| Crystal | Symmetry | Method | Remark | Energy of formation [eV/atom] |
|---|---|---|---|---|
| CoIr3Sb4TeSe3 | R3 | MS2 | doubtful: it includes the strain energy of another functional's geometry | -0.43 |
| CaSiGeO5 | C2/c | r²SCAN+rVV10 | - | -2.81 |
| aluminum tantalate | I4_1md | HSE06 | - | -3.00 |
| Zn2Ga2O5 | R3m | vdW-DF-cx | doubtful: it includes the strain energy of another functional's geometry | -1.76 |
| HfZrSn2Se8 | P-1 | revTPSS | doubtful: it includes the strain energy of another functional's geometry | -0.86 |
| Cd2ZnS3 | P6_3mc | WC | doubtful: it includes the strain energy of another functional's geometry | -0.67 |
| K4HCl2Br | P2/m | PET-OMAD-S+D3(BJ) (machine-learned potential) | - | -1.60 |
| Sn3SiGe | R3m | HSE06 | - | 0.09 |
| Ca6Mg3CdAl2 | I4mm | r²SCAN+SOC | - | -0.17 |
| Sr4CdO5 | I4/mmm | PBEsol | - | -2.45 |
| In3Ga2As2Sb3 | R3m | AM05 | doubtful: it includes the strain energy of another functional's geometry | -0.14 |
| SrLaRh2N2 | P-4m2 | PET-OMat-S (machine-learned potential) | - | -0.79 |